a regular Si-O bond near the interface of amorphous La2O3 on amorphous SiO2, 2.7 Å into the amorphous SiO2 from interface 1, total charge 0, reaction: Si-O + a free H atom → Si• + H-O by HISS (remark: one path at one site in one model; an end point may not be fully relaxed; may include a change elsewhere in the stack; the path dips below its end; not checked against measurements) -> energy of the final state relative to the neutral site alone and a free H atom 0.07 eV